Simulation summary

MnCoPd2 [Pmmm], +2.4% biaxial strain in the (100) plane
functional: DFT-PBE
volume: 14.5 Å^3/atom

SnGeO4 [P2/c], +1% biaxial strain in the (001) plane
functional: HSE06@PBE
calculated VBM–CBM gap: 2.72 eV

rutile titanium(IV) oxide [P42/mnm]
functional: DFT-PBEsol
remark: doubtful
lowest q = 0 optical phonon frequency ν_opt (minus sign if imaginary): 83.20 1/cm

LiBiCr4O8 [I-4m2]
functional: DFT-PBEsol
electron band mass: 0.86 m_0

Cr5MnO12 [C2]
functional: PBE+U
formation enthalpy: -1.86 eV per atom

MgCu4Sn [F-43m], 8 GPa
functional: DFT-PBEsol
remark: doubtful
density of states N(E) averaged over approximately E_F ± 0.2 eV: 0.138 states/eV per atom

C15 LaNi2 [Fd-3m]
functional: DFT-PBE
length of lattice vector a: 7.376 Å
density: 8.486 g cm⁻³
average distance from each atom to its closest neighbor: 2.758 Å
distance from lanthanum to the closest atom in its first coordination shell: 3.058 Å
longest La bond length in the first coordination shell: 3.194 Å
measured: a = 7.387 Å (MgCu2 type)

Sc4Ga3AlN8 [P3m1]
functional: DFT-PBEsol
volume: 12.6 Å^3/atom